Computed values

AgCu3Ni2Sn2 [Amm2], at 16 GPa; DFT-PBE; lattice constant a: 4.270 Å; lattice constant b: 5.490 Å; lattice constant c: 9.114 Å; density: 10.15 g/cm³; mean distance to the nearest neighbour: 2.566 Å; shortest distance from Cu to its first shell of neighbours: 2.520 Å